Formula; Space group; System; Theory; Remark; Result
Ge_Se point defect in suspended monolayer 1T-PtSe2; -; -; rev-vdW-DF2; "a lower bound, as the guest's own compounds aren't counted; not checked against measurements"; "formation energy when neutral (Pt-rich, with Ge from diamond-structure Ge) 0.60 eV; formation energy when neutral (Se-rich, with Ge from diamond-structure Ge) 1.04 eV"
defect complex V_O + 2 H near the heterointerface of an amorphous Al2O3 film on amorphous InGa3Zn2O8; -; 2.6 Å deep in a-InGa3Zn2O8, measured from interface 1; HISS; "one site in one model; the passivant doesn't stay bonded at the defect; includes a wider rearrangement of the stack; an unsure charge correction; its depth differs with its charge; the same calculation in HSE06 missed its lab check"; transition level above valence band of amorphous InGa3Zn2O8 (+4/+2) 2.70 eV
tetragonal intermetallic ScAg4; I4/m; r2SCAN-relaxed structure; r2SCAN with spin–orbit coupling; -; "ballistic conductance per area (across the (001) plane) 0.440 ×10¹⁵ S/m²; ballistic conductance per area (across the (100) plane) 0.429 ×10¹⁵ S/m²; ballistic conductance per area (across the (110) plane) 0.455 ×10¹⁵ S/m²; ballistic conductance per area (across the (101) plane) 0.468 ×10¹⁵ S/m²; ballistic conductance per area (across the (111) plane) 0.481 ×10¹⁵ S/m²"
neutral Ca atom interacting with a neutral Kr atom in vacuum; -; lowest-energy spin-unrestricted solution found; scalar-relativistic r2SCAN; -; "net number of unpaired spins (0.6 Å apart) 0.00; net number of unpaired spins (0.7 Å apart) 0.00; net number of unpaired spins (0.8 Å apart) 0.00; net number of unpaired spins (0.9 Å apart) 0.00; net number of unpaired spins (1 Å apart) 4; net number of unpaired spins (1.1 Å apart) 4"
HfO2; Pca21; C on O's site next to interstitial H, charge -1, at a 4-fold site of O, C1 symmetry; HSE06 at r2SCAN's lattice; -; bond length H-C (at the defect) 1.098 Å
cubic molybdenum; Im-3m; uniaxial deformation normal to the (110) planes, Poisson effect suppressed; DFT (r2SCAN); past the first instability in r2SCAN; "stiffness of the softest long-wavelength acoustic wave (at 21% tensile strain) 10.6 GPa; stiffness of the softest long-wavelength acoustic wave (at 24% tensile strain) 7.6 GPa"
the gas-phase dissociative ionization e⁻ + CF3CH2CHF2 → CHF2CHCF3 + H⁺ + 2 e⁻; -; parent molecule: 1,1,1,3,3-pentafluoropropane; CCSD(T)//ωB97X-D3(BJ); -; thermochemical threshold energy at 0 K 18.07 eV
the aqueous equilibrium [Ta(OH)3(H2O)3]²⁺ ⇌ [Ta(OH)4(H2O)2]⁺ + H⁺; -; -; PBE0-D3(BJ)/SMD//B3LYP-D4 with no outer waters and a literature proton hydration energy; "the same calculation in ωB97M-V/SMD missed its lab check; the method's mean absolute error on like measurements is 4.1 log units"; pKa at 25 °C -7.3
wurtzite GaN with Er on 8.33% of the cation sites; -; stress-free, one quasi-random Ga44Er4N48 cell, single domain; hybrid DFT (HSE06); the same calculation in r2SCAN+rVV10 missed its lab check; "piezoelectric constant d33 4.5 pm/V; piezoelectric constant d31 -2.1 pm/V; piezoelectric constant d15 -3.2 pm/V; piezoelectric constant d33,f of a clamped film (along c) 3.15 pm/V"
single Ni atom on free-standing monolayer 1H-MoS2 doped with O at both S sites of one column; -; adsorption minimum, periodically repeated 81-atom sheet; HSE06+rVV10 on r2SCAN+rVV10 geometries; -; "highest filled level relative to the vacuum (on the atom's side) -5.94 eV; lowest empty level relative to the vacuum (on the atom's side) -4.19 eV"
clean RuAl(110) slab; -; "F atom (in F5Mo; bonded to Mo, and to Ru of the surface) of reacted MoF6 (split into F5Mo (on Al and Ru) and F (on Al and Ru)), adsorbate coverage of 1.00 per nm²"; r2SCAN ΔSCF on r2SCAN+rVV10 geometries; "its lab check passed, but had no case like this; other products may be lower"; core-level F 1s binding energy (from the Fermi level, calibrated to one measured line) 684.31 eV
tetragonal P42/nmc ZrO2 containing 12.5 Y atoms per 100 cation sites and 3.12 compensating vacancies per 100 O sites (dopants successively filling adjacent cation sheets normal to the polar phase's [010] direction); -; σ = 0, Zr28Y4O62 supercell; r2SCAN+rVV10; "this method missed its lab check; the tetragonal cell is distorted, and is tetragonal only on average"; "mean static permittivity (at fixed strain) 32.9; lowest principal static permittivity (at fixed strain) 26.1; middle principal static permittivity (at fixed strain) 33.2; highest principal static permittivity (at fixed strain) 39.5"